Computed values

| Compound | System | Functional | Remark | Result |
|---|---|---|---|---|
| hydroxylated α-Al2O3 (0001) with a bridging OH density of 15.3 nm⁻² | reaction O-H* + O-Al(OMe)2* → (O)2Al(OMe)* + MeOH (later ligand exchange; following O-H* + Al(OMe)3 → O-Al(OMe)2* + MeOH; the grafted Al is bonded to one O and two OH of the surface), 1.37 nm² supercell | r2SCAN+rVV10 | - | highest occupied orbital energy E_HOMO of the unreacted slab (vacuum level at zero) -5.73 eV; lowest unoccupied eigenvalue of the slab prior to the step (E_vac = 0) -0.84 eV; surface-normal dipole of the simulation cell at the TS minus that of the surface before reaction (positive outwards) 0.25 e Å |
| α-cristobalite SiO2(101) with 4.9 single silanols per nm² | reaction O-H* + Si(OMe)4 + MeNH2 → O-Si(OMe)3* + MeOH + MeNH2 (first ligand exchange), 1.63 nm² cell | r2SCAN+rVV10 | - | highest occupied orbital energy E_HOMO of the unreacted slab (vacuum level at zero) -8.31 eV; lowest unoccupied eigenvalue of the slab prior to the step (E_vac = 0) -1.60 eV; slab HOMO energy vs. vacuum after reaction (any gas-phase product removed) -7.27 eV; vacuum-referenced LUMO level of the slab after the step and desorption of any gaseous product -0.93 eV |
| clean Si(111)-2×2 with adatoms | reaction Si3H8(g) → Si2H5* + SiH3* (dissociative adsorption; Si2H5 goes to the Si adatom and SiH3 to the Si rest atom) at an adatom and the nearest rest atom (bare Si and bare Si), 1.54 nm² supercell | r2SCAN+rVV10 | its k-points omit Γ, so the gap may be too wide | highest occupied orbital energy E_HOMO of the unreacted slab (vacuum level at zero) -5.13 eV; lowest unoccupied eigenvalue of the slab prior to the step (E_vac = 0) -4.34 eV |